Computed values

With TASK on r²SCAN geometries, we obtain for SnO2 (P42/mnm) with Bi on 2.08% of the Sn sites (5.7×10²⁰ cm⁻³) (periodic array of neutral dopants, at the undoped r2SCAN lattice, no spin-orbit coupling) (remark: not checked against measurements) a calculated mean energy of the minority-spin Bi s level in the gap (above the valence band edge) of 2.16 eV, a calculated bottom of the minority-spin Bi s level in the gap (above the valence band edge) of 1.97 eV, a calculated top of the minority-spin Bi s level in the gap (above the valence band edge) of 2.20 eV, a filling of the minority-spin Bi s level in the gap of 0.0 % and a share on Bi of the minority-spin Bi s level in the gap of 31 %.
With r²SCAN+rVV10, we obtain for a (001)-oriented SrRuO3/P4mm-PbTiO3/SrRuO3 heterostructure with SrO-terminated electrodes under short-circuit boundary conditions (17 cation planes thick, ending in TiO2, cubic perovskite SrRuO3 strained to fit the film, abrupt single-domain model, with Sn in place of all the outermost cations at its top interface, polarized away from the top interface) (remark: not checked against measurements; carriers spilled into the film in r2SCAN+rVV10, so barriers and fields reflect a pinned band edge, not the interface) a zero-field polarization along the film normal for the mid-film geometry of 56.9 μC cm⁻².
Calculations on the gas-phase reaction LaCp2F → LaCp2 + F with a collision-limit estimate on ωB97M(2)//PBE0-D3(BJ) (remark: not checked against measurements) yield an upper bound on log10(k∞/s⁻¹) at 200 °C of -55.7, an upper bound on log10(k∞/s⁻¹) at 300 °C of -43.2 and an upper bound on log10(k∞/s⁻¹) at 400 °C of -34.5.
With r²SCAN+rVV10, we obtain for the short-circuited Pt/BaTiO3/Pt heterostructure (tetragonal P4mm film, all layers (001)-oriented) (17 cation planes thick, ending in BaO, fcc Pt strained to fit the film, abrupt single-domain model, planes counted from the interface that the polarization points away from) (remark: not checked against measurements) an out-of-plane polar cation–anion displacement δ_z in cation plane 7 of 0.15 angstrom, an out-of-plane polar cation–anion displacement δ_z in cation plane 8 of 0.16 angstrom, an out-of-plane polar cation–anion displacement δ_z in cation plane 9 of 0.15 angstrom, an out-of-plane polar cation–anion displacement δ_z in cation plane 10 of 0.16 angstrom, an out-of-plane polar cation–anion displacement δ_z in cation plane 11 of 0.15 angstrom and an out-of-plane polar cation–anion displacement δ_z in cation plane 12 of 0.16 angstrom.
With r²SCAN with semicore states, we obtain for an O atom (bonded to 1 Ga and 2 Zn at 1.79 to 1.96 Å) in amorphous In-Ga-Zn oxide (In:Ga:Zn = 1:1:4) (defect-free, quenched sample 3) (remark: such values missed their lab check; a learned potential made the glass) a ¹⁷O quadrupolar coupling constant C_Q of 4.31 MHz.
With r²SCAN ΔSCF on r²SCAN+rVV10 geometries, we obtain for a surface Si atom (bonded to O and 3 C; 1.4 Å below the surface's top heavy atom; one of 4 alike) of low-cristobalite SiO2 (101) facet carrying trimethylsilyloxy groups at 2.4/nm² and OH at 2.4/nm² (remark: its lab check passed, but had no case like this; one of several forms of this termination) an E_B(Si 2p3/2) (E_vac = 0, calibrated to one experimental line) of 105.70 eV, a Si 2p3/2 binding energy shift relative to the substrate peak of -2.14 eV, a ΔBE_initial(Si 2p3/2) vs. substrate peak of -1.86 eV and a final-state relaxation term in BE(Si 2p3/2) − BE(substrate Si 2p3/2) of -0.28 eV.
With rev-vdW-DF2, we obtain for Br_Si in CoSi2(111) (Si termination, depth 4.5 Å) a perpendicular height of bromine measured from the outermost atoms of the clean surface of -4.53 angstrom, a Br displacement from the ideal lattice site of 0.01 angstrom, a distance between Br and the closest Co atom of 2.36 angstrom, a distance between Br and the closest Si atom of 2.78 angstrom, a Br Bader charge of -0.32 e and a maximum host-atom displacement of 0.27 angstrom.
With r²SCAN-D4//ωB97X-D3(BJ), we obtain for OH⁻ formation from gaseous GeCl(OH)3 by electron-induced ion-pair dissociation, leaving GeCl(OH)2⁺ (remark: not checked against measurements) a thermodynamic threshold (T = 0 K) of 10.62 eV.
With ωB97M-V//ωB97X-D3(BJ), we obtain for gaseous ReCl2⁻ (anion of: rhenium dichloride) a ground state multiplicity M of 5.
With HSE06, we obtain for wurtzite AlN with Ga on 12.5% of the cation sites and Gd on 12.5% of the cation sites (stress-free, one quasi-random Al36Ga6Gd6N48 cell, single domain) (remark: the same calculation in r2SCAN+rVV10 missed its lab check) a piezoelectric strain constant d33 of 7.3 pm/V, a piezoelectric strain constant d31 of -3.2 pm/V, a piezoelectric strain constant d15 of -4.2 pm/V and a thin-film piezoelectric coefficient d33,f along c, substrate-clamped of 4.93 pm/V.
Calculations on the gas-phase dissociative electron attachment e⁻ + TiCl2(OMe)2 → TiCl(OMe)2⁻ + Cl with ωB97M-V//ωB97X-D3(BJ) (remark: not checked against measurements; a ground state's spin is unsure) yield a thermodynamic threshold (T = 0 K) of 3.35 eV.
With HSE06, we obtain for a titanium interstitial in c-BAs (remark: a lower state may be missing; this method missed its lab check) a lowest thermodynamically stable charge state of -1 e.
Calculations on the gas-phase dissociation HfH2Cl → HfHCl + H with B2GP-PLYP-D3(BJ)//ωB97X-D3(BJ) (remark: not checked against measurements) yield a bond dissociation energy at 0 K of 3.12 eV.
With r²SCAN on HSE06 geometries, we obtain for substitutional manganese on the gallium site in GaN (charge +2, spin 1, about C3v symmetry, nucleus: Ga with 4 N at 1.94 to 1.96 Å, 5.53 Å from the atom with the most spin, mean of 6 alike) (remark: the isotropic part lacks core polarization; in a test radical the isotropic part was over 25% off the all-electron value) a ⁶⁹Ga isotropic hyperfine coupling of 0.91 MHz and an axial hyperfine coupling constant b of ⁶⁹Ga (with A∥ = a + 2b) of 0.16 MHz.
Calculations on SiGe:Al (F-43m, N_Al = 7.3×10²⁰ cm⁻³, 3.12% of Si sites) (ordered alloy, periodic array of neutral dopants, at the undoped r2SCAN lattice, no spin-orbit coupling) with HSE06 on r²SCAN geometries (remark: not checked against measurements) yield an E_VBM − E_F of 0.282 eV and a conduction band edge energy measured from the Fermi level of 1.300 eV.
Calculations on InPd (No. 221) with r²SCAN (remark: not checked against measurements) yield a fraction of the Fermi surface area on open sheets of 86 % and a fraction of the total Fermi surface area in closed hole pockets of 14 %.